Simulation summary

Within r²SCAN, a Va_Al^0 center (next to 6 Al, 2 Mo, 2 Ni and 2 Ti) in orthorhombic Al4 Mo1 Ni2 Ti1 (Pmm2, No. 25) (32-atom supercell, referenced to the pure elements) is found to have a formation energy of 1.97 eV.

Within r²SCAN, the (11-20) surface of BaMg2Au (R3m) (7.2 Å film) is found to have a work function of 2.50 eV.

A Sn_i^0 center in monoclinic Si4 Sn3 (C2/m, No. 12) (42-atom cell, Si-rich growth conditions) was studied in GGA-PBEsol (remark: doubtful: the cell, or its vacuum, may be too small for this result), where its formation energy equals 1.94 eV.

TiNb2Mo6 (P-1) was studied in DFT-LDA (remark: doubtful: it includes the strain energy of another functional's geometry), where its formation energy equals -0.10 eV/atom.

orthorhombic Ag2 Se4 Te1 (Pbam, No. 55) was studied in r²SCAN+rVV10, where its density of states within about 0.4 eV of the Fermi level equals 0.408 states/eV per atom.

Within r²SCAN, tetragonal Ag1 Mg4 Sc3 (P4/mmm, No. 123) is found to have a volume of 21.9 Å³/atom.

Within vdW-DF, tetragonal Al1 Pd8 (I4/mmm, No. 139) (remark: doubtful: it includes the strain energy of another functional's geometry) is found to have a formation energy of -0.24 eV/atom.

Within r²SCAN, the (100) surface of AgInGeO4 (I-4) (5.4 Å film) is found to have an electron affinity of 5.66 eV.

tetragonal Nb5 Ta4 Ti1 (P4/mmm, No. 123) was studied in GGA-PBEsol, where its calculated band gap equals 0.00 eV.

monoclinic Au2 Ge3 In1 Mg3 (Cm, No. 8) was studied in MACE-MPA-0 (machine-learned potential), where its elastic Debye temperature equals 154.8 K.

Within PET-OMat-S (machine-learned potential), a Cr_Li^0 center (site 2 of 2) in orthorhombic Cl8 Cr1 Li5 (Cmmm, No. 65) (28-atom supercell, referenced to the pure elements) is found to have a formation energy of 3.13 eV.

cubic Fe1 O6 Ru1 Sr2 (Fm-3m, No. 225) was studied in HISS, where its volume equals 11.9 Å³/atom.